compound & space group & theory & narrowing of HSE06's band gap by spin-orbit coupling [eV] \\
\hline
Au3InBi2 & Cmcm & HSE06 with spin-orbit coupling & 0.00 \\
AsS$_{2}$Sc$_{3}$ & Immm & HSE06 with spin-orbit coupling & 0.00 \\
Bi$_{2}$Pd$_{2}$Sr & P2$_{1}$/m & HSE06 with spin-orbit coupling & 0.00 \\
Ag$_{3}$BiSe$_{4}$ & C2/m & HSE06 with spin-orbit coupling & 0.00 \\